Computed values

With r2SCAN meta-GGA, we obtain for Li4ZrO4 [Cmcm] a volume of 10.6 Å³ per atom.
Calculations on Ag2SiF6 [C2/m] with G0W0 from r2SCAN yield a complexity factor of the electrons by G0W0 of 1, an electron mass by G0W0, in the lightest direction of 0.49 mₑ, an electron mass by G0W0, in the heaviest direction of 0.59 mₑ, an assured complexity factor of the electrons by G0W0 of 1 and an assured density-of-states mass of the electrons by G0W0 of 0.54 mₑ.